The band of the Si-O stretch of O bonded to Mo and Si (mixed with the Mo-O stretch of O bonded to Mo and Si; one mode per cell) at the reacting site after the step O-MoOCl3* + NH3 → O-MoOCl2(NH2)* + HCl (earlier: MoOCl4 binds at O-H and loses Cl as HCl) on α-cristobalite SiO2(101) with 4.9 single silanols per nm² (1.6 nm² cell) was studied in GGA-PBEsol (remark: not checked against measurements; the product may have lower forms; rough, from few k-points), where its infrared intensity (per cell, summed over both in-plane directions) equals 150 km/mol.